Calculated properties

formula; symmetry; system; theory; result; observed
tausonite (strontium titanate); -; -; DFT (PBE); "calculated widest gap near the Fermi level 1.852 eV; calculated gap between filled and empty levels 1.852 eV"; band gap 3.2 eV (bulk)
Mo2S3Se; P21/m; sheet, 1 layer; DFT-LDA; hole mass (harmonic mean over directions) 0.615 m_e; -